DFT results

Task: estimate the harmonic transition-state theory on rev-vdW-DF2 result for the reaction NH3* → NH2* + H* on Ru(0001) precovered with 0.6 cymene per nm² (1.59 nm² cell, cymene: p-cymene) (remark: this method missed its lab check on clean surfaces' barriers).
Answer: log10 of the rate constant of the forward reaction in s⁻¹ at 200 °C 1.6, log10 of the rate constant of the forward reaction in s⁻¹ at 300 °C 3.5, log10 of the rate constant of the forward reaction in s⁻¹ at 400 °C 5.0 and log10 of the reverse reaction rate per site in s⁻¹ at unit coverages and 300 °C 1.3

Q: What does RPBE ΔSCF on r2SCAN+rVV10 geometries give for an F atom (bonded to Ti of the surface; one of 2 alike) of reacted F2 (split into 2 × F (on Ti)) on bare C54-TiSi2(001) (coverage 0.64 per nm²) (remark: not checked against measurements; the thin slab distorts; the surface is metastable, as it has a lower form; other products may be lower)?
A: The shift in the fluorine 1s binding energy with respect to fluorine bonded to fluorine in gaseous F2, once the adsorbate-free surface's work function is added is -9.27 eV.

Q: What does r2SCAN with semicore states give for an O atom (bonded to 1 In and 3 Zn at 1.90 to 2.17 Å) in amorphous InGaZnO4 (cooled at 3 K/ps) (defect-free, quenched sample 4) (remark: such values missed their lab check; a learned potential made the glass)?
A: The oxygen-17 quadrupolar coupling C_Q is -1.03 MHz.

Q: What does hybrid DFT (HSE06) give for a P atom occupying an O lattice site in quartz (SiO2) (#154) (total magnetic moment 1 μB for q = 0 and 0 μB for q = -1) (remark: such energies were too low in their lab check)?
A: The Eem for electron capture at q = 0 (vertical, if radiative) is 1.91 eV, the vertical optical ionization energy, electron to the conduction band, initial charge state -1 is 3.91 eV, the classical (Franck-Condon) emission energy for radiative hole capture at charge -1 is 3.91 eV and the optical ionization energy (vertical) for hole detrapping from charge 0 is 5.92 eV.

Task: estimate the ωB97M-V//ωB97X-D3(BJ) result for the gas-phase reaction Si(OCH3)3(CH2CH2CH3) + cyclo[OSiH2OSiH2OSiH2OSiH2] → Si(OCH3)2(CH2CH2CH3)(OSiH2OSiH2OSiH2OSiH2OCH3) (second reactant: a molecular model of a siloxane ring of four Si; surface modeled: silica) (remark: not checked against measurements).
Answer: Δ‡H at 298 K (singlet PES, referenced to separated reactants) 71.6 kJ/mol

Q: What does hybrid DFT (HSE06) give for the Σ33 (441)[1-10] symmetric tilt grain boundary in rock-salt MgO (remark: not checked against measurements)?
A: The W_sep (work of separation) is 1.77 J/m2.

Q: What does transition-state theory on ωB97M(2)//PBE0-D3(BJ) give for the gas-phase reaction Sc(OMe)3 + H2O → Sc(OH)(OMe)2 + MeOH (remark: not checked against measurements; the saddle lies below the separated products; the reactants first form a complex; the barrier from the reactants' complex may be much higher)?
A: The log10 of the effective first-order rate constant in s⁻¹ for 100 Pa of coreactant at 200 °C is 6.9 and the log10 of the effective first-order rate constant in s⁻¹ for 100 Pa of coreactant at 400 °C is 6.9.

Q: What does ωB97X-D3(BJ) give for the gas-phase adduct of NbCl5 with SiH3N(CH3)2 preceding ligand exchange to Nb(N(CH3)2)Cl4 and SiH3Cl (total electron spin 0)?
A: The d(Nb–Cl) for the bond broken by the reaction is 2.33 Å, the MBO of the Nb–Cl bond that breaks in the reaction is 1.08, the d(Si–N) for the bond broken by the reaction is 1.80 Å, the MBO of the Si–N bond that breaks in the reaction is 0.85, the Nb–N distance (bond formed in the reaction) is 2.44 Å and the Mayer bond order of the new Nb–N bond made by the reaction is 0.33.

Task: estimate the r2SCAN+rVV10 result for an inhibitor layer of chlorotrimethylsilane (bound by SiMe3Cl + H* → SiC3H9* + HCl) on amorphous Si3N4 with 4.3 NH2 and 4.3 NH per nm² (1.16 nm² cell, 0.9 molecules per nm²) (remark: one patch of a glass that a learned potential made; the slab has a lower form; this layer may not form).
Answer: highest occupied state of the slab referenced to the vacuum level -4.75 eV and vacuum-referenced conduction band minimum (CBM) of the slab -0.93 eV

Q: What does r2SCAN+rVV10 give for RuO4 adsorbed on a full inhibitor layer of 3-hexyne (bound by hexyne → C6H9* + ½ H2; 2.7 per nm²), less one molecule per cell, on bare Cu(111) (1.48 nm² cell)?
A: The closest O···Cu contact, O of the molecule to Cu of the surface is 1.94 Å, the Ru height of the precursor above the pristine layer's top heavy atom is -1.0 Å and the Bader net charge of the adsorbate is -2.13 e.

Task: estimate the PBEsol on HSE06 geometries result for the Zn–N complex (Zn_Si–N_Si) in c-Si (charge 0, spin 1/2, about Cs symmetry, nucleus: Si with 3 Si at 2.33 to 2.36 Å and 1 Zn at 2.39 Å, 3.87 Å from the atom with the most spin).
Answer: spin-up minus spin-down electron count in the atom's Voronoi cell 0.010 electrons

Q: What does rev-vdW-DF2//r2SCAN+rVV10 give for the reaction [C4H9S]* + Hf(NMe2)4 → NMe2* + [C4H9S]Hf(NMe2)3 (Hf(NMe2)4 = tetrakis(dimethylamido)hafnium) at a full inhibitor layer of butanethiol (bound by BuSH + OH* → C4H9S* + H2O; 2.7 per nm²), less one molecule per cell, on amorphous TiO2 surface with an OH density of 4.1 nm⁻² (1.46 nm² periodic slab model) (remark: not checked against measurements; one patch of a glass that a learned potential made)?
A: The ΔE, separated reactants → separated products is -0.04 eV.